Calculated properties

When rhombohedral potassium metaniobate (R3m, No. 160) (-1.5% equibiaxial strain in (0001)) is calculated with PET-MAD-S 1.6+D3(BJ) (machine-learned potential), the energy difference ΔE with respect to the unstrained lattice is 4.851 meV/atom and the average in-plane normal stress (+ tensile, − compressive) is -4.136 GPa. When rock-salt lithium iodide (ε_[001] = -2%, uniaxial) is calculated with PBEsol, the energy difference ΔE with respect to the unstrained lattice is 1.399 meV/atom and the stress along the uniaxial loading direction (positive for tension) is -0.851 GPa. When alpha-quartz SiO2 (P3121) (-2.4% biaxial strain in the (0001) plane) is calculated with non-SCC DFTB (tight binding), the energy difference ΔE with respect to the unstrained lattice is 3.604 meV/atom and the average in-plane normal stress (+ tensile, − compressive) is -2.050 GPa. We ran PET-MAD-S 1.6 (machine-learned potential) on alpha-Zr₂N₂S (+2% equibiaxial strain in (0001)) and found that its energy difference ΔE with respect to the unstrained lattice is 12.31 meV/atom and its average in-plane normal stress (+ tensile, − compressive) is 6.546 GPa. When β-carborundum (ε_[001] = -1%, uniaxial) is calculated with PET-OMAD-S (machine-learned potential), the energy difference ΔE with respect to the unstrained lattice is 0.935 meV/atom and the stress along the uniaxial loading direction (positive for tension) is -2.898 GPa. When trigonal AlSrSiH (P3m1, No. 156) (-0.75% equibiaxial strain in (0001)) is calculated with PBE, the energy difference ΔE with respect to the unstrained lattice is 1.156 meV/atom and the average in-plane normal stress (+ tensile, − compressive) is -1.302 GPa. When c-boron nitride (ε_[110] = -1.2%, uniaxial) is calculated with PET-OMat-S (machine-learned potential), the energy difference ΔE with respect to the unstrained lattice is 2.551 meV/atom and the stress along the uniaxial loading direction (positive for tension) is -11.05 GPa. When WC-type zirconium monotelluride (ε_[0001] = +2.4%, uniaxial) is calculated with PBEsol, the energy difference ΔE with respect to the unstrained lattice is 5.229 meV/atom and the stress along the uniaxial loading direction (positive for tension) is 3.096 GPa. When fluorite-type nickel disilicide (ε_[001] = -2.25%, uniaxial) is calculated with GFN1-xTB (tight binding), the energy difference ΔE with respect to the unstrained lattice is 0.568 meV/atom and the stress along the uniaxial loading direction (positive for tension) is -0.321 GPa. We ran Tersoff (force field) on zinc-blende GaAs (F-43m) (+1.5% uniaxial strain along [001]) and found that its energy difference ΔE with respect to the unstrained lattice is 1.546 meV/atom and its stress along the uniaxial loading direction (positive for tension) is 1.476 GPa. We ran PBEsol on wurtzite zinc telluride (P6₃mc, No. 186) (ε_[0001] = +0.8%, uniaxial) and found that its energy difference ΔE with respect to the unstrained lattice is 0.385 meV/atom and its stress along the uniaxial loading direction (positive for tension) is 0.709 GPa. When trigonal Pt-Al compound Pt₂Al₃ (P-3m1, No. 164) (ε_[0001] = -0.5%, uniaxial) is calculated with MACE-MPA-0 (machine-learned potential), the energy difference ΔE with respect to the unstrained lattice is 0.266 meV/atom and the stress along the uniaxial loading direction (positive for tension) is -1.043 GPa. We ran PET-OMat-S (machine-learned potential) on zinc-blende ZnS (ε_[001] = -1.5%, uniaxial) and found that its energy difference ΔE with respect to the unstrained lattice is 0.714 meV/atom and its stress along the uniaxial loading direction (positive for tension) is -0.795 GPa. When AlB2-type zirconium boride (P6/mmm, No. 191) (+1.6% strain along [11-20], no Poisson relaxation) is calculated with PET-MAD-S 1.6 (machine-learned potential), the energy difference ΔE with respect to the unstrained lattice is 3.423 meV/atom and the stress along the uniaxial loading direction (positive for tension) is 6.559 GPa. When BaAlGeH (P3m1) (+1.6% uniaxial strain along [0001]) is calculated with PBE, the energy difference ΔE with respect to the unstrained lattice is 0.874 meV/atom and the stress along the uniaxial loading direction (positive for tension) is 0.878 GPa. When hexagonal trilithium arsenide (Li₃As) (P6₃/mmc, No. 194) (ε_[0001] = +2%, uniaxial) is calculated with PET-OMat-S (machine-learned potential), the energy difference ΔE with respect to the unstrained lattice is 1.825 meV/atom and the stress along the uniaxial loading direction (positive for tension) is 1.730 GPa.